| compound | space group | system | functional | remark | result |
|---|---|---|---|---|---|
| tetragonal TaAl3 | I4/mmm, #139 | TiAl3-type (D022) structure, pulled in tension along [001] under a constant hydrostatic tension of 2 GPa, other stresses allowed to relax, stress and strain zeroed at the hydrostatic state | r2SCAN | past the first instability in r2SCAN | stiffness of the softest long-wavelength acoustic wave (at 15% tensile strain) 35.0 GPa; stiffness of the softest long-wavelength acoustic wave (at 17.5% tensile strain) 25.4 GPa; stiffness of the softest long-wavelength acoustic wave (at 20% tensile strain) 5.2 GPa |
| amorphous Ga-Zn oxide (Ga:Zn = 2:1) | - | O atom (bonded to 3 Ga and 1 Zn; to 2 Ga and 1 Zn without the defect; 2.86 Å from the defect) at interstitial H (charge -1; as a hydroxyl; nearest metals Ga at 2.4 Å, Zn at 2.5 Å, Ga at 2.7 Å, Zn at 2.8 Å and Ga at 2.9 Å) | LAK on r2SCAN geometries | such values missed their lab check; a learned potential made the glass; metals trap two of the electrons; includes a lasting rearrangement of the glass | quadrupole coupling C_Q of ¹⁷O -3.77 MHz |